First-principles data

Within HSE06, W on Al's site in CuAu-ordered GaAlAs2 (space group P-4m2) (an ordered alloy) is found to have a shortest W–As bond length, q = -1 of 2.42 Å and a displacement of W from the lattice site in charge state -1 of 0.04 Å.
W$_{In}$ in cubic indium aluminum arsenide In$_3$AlAs$_4$ (space group No. 215) (alloy with ordered site occupancies) was studied in r²SCAN+rVV10, where its shortest W–As bond length, q = +2 equals 2.44 Å, its displacement of W from the lattice site in charge state +2 equals 0.01 Å, its shortest W–As bond length, q = +1 equals 2.47 Å and its displacement of W from the lattice site in charge state +1 equals 0.01 Å.
Within HSE06, W$_{As}$ in monoclinic As$_2$Se$_3$ (space group No. 12) (4i site, CN = 6 (Se), mean d = 2.68 Å) is found to have a shortest W–As bond length, q = -4 of 2.37 Å and a displacement of W from the lattice site in charge state -4 of 0.53 Å.
W$_{Al}$ in cubic AlAs was studied in HSE06, where its shortest W–As bond length, q = +1 equals 2.46 Å, its displacement of W from the lattice site in charge state +1 equals 0.05 Å, its shortest W–As bond length, q = 0 equals 2.49 Å, its displacement of W from the lattice site in charge state 0 equals 0.05 Å, its shortest W–As bond length, q = -1 equals 2.50 Å and its displacement of W from the lattice site in charge state -1 equals 0.01 Å.